Simulation summary

## intermetallic Sc2Co3In [P63/mmc]
WC results
total magnetic moment per atom: 0.50 μ_B/atom

## intermetallic ZrMnPt2 [I-4m2], spins parallel
HLE17 results
total magnetic moment per atom: 0.93 μ_B/atom